{"compound": "Ga2Si2O7", "space_group": "C2/m", "system": "neutral Si-on-Ga antisite, 33-atom cell, from the pure elements", "method": "DFT (LDA)", "remark": "doubtful: it includes the strain energy of another functional's geometry", "energy of formation [eV]": -0.2}
{"compound": "Sc4SbBi3", "space_group": "P2/c, no. 13", "method": "HISS", "electronic density of states near the Fermi level (within about 0.4 eV) [states/eV per atom]": 0.102}